formula	system	functional	result
4H-SiC	F-F pair (F_i–F_i)	hybrid DFT (HSE06)	net spin moment at charge 0 0 μB; net spin moment at charge -2 0 μB
GaAs	Sn-H pair (Sn_Ga–H_i)	hybrid DFT (HSE06)	net spin moment at charge +2 0 μB; net spin moment at charge 0 0 μB